formula & case & method & remark & ΔE$_{B}$(F 1s) relative to F_O (q = +1) [eV] & initial-state F 1s binding-energy shift with respect to the F_O defect with charge +1 [eV] & final-state relaxation contribution to the F 1s BE shift (reference: F on the O sublattice at charge +1) [eV] \\
\hline
bromellite (BeO) & F on the O site paired with the H interstitial, charge 0, atom: F with 2 Be at 1.55 to 1.56 Å, part of the defect & r²SCAN ΔSCF & such values missed their lab check, which had only other elements & -2.15 & -2.44 & 0.29 \\